PBEsol+D3(BJ) gives Cd2I3Cl (space group R-3m, no. 166) (-0.8% biaxial strain parallel to (0001)) (remark: doubtful) a harmonic mean of the directional hole effective masses of 0.774 m_e.

LDA predicts that cubic HfO2 has a harmonic mean of the directional hole effective masses of 0.713 m_e.

WC predicts that ScCu2GaO4 (space group C2/m, no. 12) (remark: doubtful) has a harmonic mean of the directional hole effective masses of 4.081 m_e.

GGA-PBE predicts that In2GeSiO7 (space group Cm, no. 8) (remark: doubtful) has a harmonic mean of the directional hole effective masses of 1.732 m_e.

rSCAN predicts that K2SeBr6 (space group Fm-3m, no. 225) ([110] axis strained by +1%, remaining dimensions unchanged) (remark: doubtful) has a harmonic mean of the directional hole effective masses of 1.087 m_e.

GGA-PBE gives Cs2LiInCl6 (space group P4/mmm, no. 123) a harmonic mean of the directional hole effective masses of 1.855 m_e.

GGA-PBEsol gives La2YAlO6 (space group P3m1, no. 156) a harmonic mean of the directional hole effective masses of 3.944 m_e.

mBJ gives Mg3ZnSi2O8 (space group R-3m) (remark: doubtful) a harmonic mean of the directional hole effective masses of 1.686 m_e.

r²SCAN predicts that AlIn3N4 (space group Cm, no. 8) (-1.5% biaxial strain parallel to (010)) (remark: doubtful) has a harmonic mean of the directional hole effective masses of 0.424 m_e.

PBE+D3(BJ) gives In5GaSe5S (space group P3m1, no. 156) (-1.5% strain applied along the [1-100] axis) a harmonic mean of the directional hole effective masses of 0.127 m_e, a strain-induced change in total energy of 1.125 meV/atom and an applied uniaxial stress (σ > 0 for tension) of -0.854 GPa.

GGA-PBE predicts that KBiHf2O6 (space group Amm2, no. 38) (at a pressure of 15 GPa) has a harmonic mean of the directional hole effective masses of 1.631 m_e.

GGA-PBE predicts that LiNa2SbI6 (space group P4/m, no. 83) (remark: doubtful: the gap is so narrow that the bands may be inverted) has a harmonic mean of the directional hole effective masses of 0.148 m_e.